First-principles data

MgBaS2 in Pmmn
functional: r2SCAN meta-GGA
hole mass (harmonic mean over directions): 0.633 m_e

Mg2Ga4SnGeN8 in Amm2
functional: TASK
remark: doubtful
hole mass (harmonic mean over directions): 1.272 m_e

CsRbK2Pt2Te4 in C2
functional: r2SCAN meta-GGA
remark: doubtful
hole mass (harmonic mean over directions): 0.932 m_e

InSbSSe2 in P3m1, freestanding sheet, 2L
functional: r2SCAN+D3(BJ)
hole mass (harmonic mean over directions): 0.438 m_e